Computed values

At the RPBE + defect scattering theory level, an Al vacancy next to an interstitial N atom (V_Al–N_i) in Al5W (space group No. 182) (V_Al at Wyckoff 2d) (remark: not checked against measurements; only the initial slope, as a whole at.% may add far less; probably only metastable against splitting into two defects) shows a residual resistivity in the dilute limit (averaged over directions) of 57.0 μΩ cm per at.%.
At the r²SCAN + defect scattering theory level, O at a vacancy of Ni near Ni on Al's site in Al3Ni2 (space group No. 164) (substituting one 2d Al atom) (remark: not checked against measurements; another form has nearly the same energy) shows a residual resistivity in the dilute limit (averaged over directions) of 38.1 μΩ cm per at.%, a residual resistivity in the dilute limit (along a) of 30.1 μΩ cm per at.% and a residual resistivity in the dilute limit (along c) of 54.1 μΩ cm per at.%.
According to PBEsol + defect scattering theory, off-center substitutional Cl at the Al site in Al6Re (space group No. 63) (Al(8f)) (remark: not checked against measurements; only the initial slope, as a whole at.% may add far less; only metastable, as the same atoms are lower as a pair) has a residual resistivity in the dilute limit (averaged over directions) of 85.5 μΩ cm per at.%.
According to r²SCAN + defect scattering theory, an Al vacancy next to an interstitial O atom (V_Al–O_i) in Al3Pd2 (space group No. 164) (V_Al at Wyckoff 2d) (remark: not checked against measurements; only metastable, as the same atoms are lower as a pair) has a residual resistivity in the dilute limit (averaged over directions) of 27.1 μΩ cm per at.%, a residual resistivity in the dilute limit (along a) of 22.6 μΩ cm per at.% and a residual resistivity in the dilute limit (along c) of 36.1 μΩ cm per at.%.